Relaxed structures from a DFT study of one Br atom on free-standing graphene with a six-atom hole (one ring) whose 6 rim atoms each carry one H

They can include metastable forms, forms that only their symmetry keeps from distorting, and reference structures, such as a clean host or a free molecule. Many lattices were held, and may come from another functional. Learned potentials proposed many of the starting structures, and made any amorphous part.

A sheet (1 Br, 66 C and 6 H atoms), relaxed in r2SCAN+rVV10:
73
Lattice="14.7365 0 0 -7.3683 12.7622 0 0 0 14" pbc="T T F"
C 3.685 0.722 5.986
C 6.143 0.71 5.979
C 8.593 0.709 5.976
C 11.052 0.721 5.978
H 1.564 0.904 6.038
H 13.172 0.903 6.032
C 2.496 1.443 5.991
C 4.915 1.422 5.983
C 7.366 1.417 5.977
C 9.819 1.422 5.976
C 12.24 1.441 5.981
H -0.001 1.807 6.035
C 2.467 2.832 5.99
C 4.914 2.837 5.983
C 7.368 2.838 5.977
C 9.821 2.837 5.976
C 12.269 2.83 5.981
C -0.001 2.884 5.99
C 3.688 3.548 5.986
C 6.142 3.548 5.98
C 8.592 3.547 5.976
C 11.046 3.547 5.978
C -1.219 3.553 5.985
C 1.217 3.554 5.989
C -1.228 4.969 5.983
C 1.226 4.969 5.986
C 3.685 4.967 5.984
C 6.141 4.962 5.98
C 8.594 4.961 5.977
C 11.05 4.966 5.977
C -2.459 5.676 5.979
C -0.002 5.675 5.984
C 2.457 5.676 5.984
C 4.91 5.673 5.981
C 7.366 5.668 5.979
C 9.824 5.673 5.977
C -2.458 7.089 5.978
C -0.001 7.094 5.981
C 2.456 7.09 5.982
C 4.909 7.086 5.981
C 7.368 7.087 5.98
C 9.825 7.087 5.977
C -3.685 7.797 5.977
C -1.228 7.801 5.979
C 1.224 7.801 5.981
C 3.68 7.796 5.982
C 6.139 7.794 5.981
C 8.594 7.794 5.979
C -3.68 9.215 5.979
C -1.226 9.215 5.978
C 1.224 9.215 5.98
C 3.678 9.215 5.981
C 6.149 9.209 5.982
C 8.585 9.209 5.981
C -4.903 9.933 5.98
C -2.456 9.925 5.979
C -0.002 9.924 5.979
C 2.452 9.925 5.98
C 4.899 9.931 5.982
C 7.366 9.878 5.984
H 7.366 10.955 6.029
C -4.874 11.321 5.982
C -2.453 11.341 5.98
C -0.001 11.345 5.977
C 2.45 11.341 5.979
C 4.87 11.32 5.982
H -5.806 11.86 6.031
H 5.802 11.858 6.025
C -3.686 12.041 5.982
C 3.681 12.04 5.98
C -1.227 12.054 5.978
C 1.223 12.053 5.977
Br 7.365 12.758 8.024
